Computed values

compound & space group & case & method & result \\
\hline
orthorhombic CuPd2 & Immm, No. 71 & - & r²SCAN & magnetic moment per atom 0.00 μB/atom \\
monoclinic S4TeTl2 & P2_1/c, No. 14 & - & r2SCAN+rVV10, without spin-orbit coupling, at 300 K & electron DOS mass 1.59 m0; DOS effective mass md* for holes 1.35 m0 \\
orthorhombic Cu3S2TaTe2 & Cmm2, No. 35 & - & HSE06+D3 & magnetic moment per atom 0.00 μB/atom \\
hexagonal CuNi5Si3 & P6_3/mcm, No. 193 & (10-12)-oriented surface, no spin & r²SCAN & γ_surf 1.85 J m-2 \\
orthorhombic dicalcium germanate & Pbam, No. 55 & (111)-oriented surface & r²SCAN & γ_surf 0.75 J m-2 \\
trigonal Al2Co3Sc & P-3m1, No. 164 & - & PBEsol & E_form -0.54 eV per atom \\
brucite-type manganese dihydroxide & - & - & r²SCAN & energy barrier for interlayer sliding 9.15 meV Å⁻²; sliding energy barrier (higher value if there are two interlayer gaps) 9.15 meV Å⁻² \\
B2 zirconium cobalt & Pm-3m, No. 221 & (110)-oriented surface & r²SCAN & CH4 adsorption energy ΔE_ads in the molecular state from r2SCAN -0.15 eV \\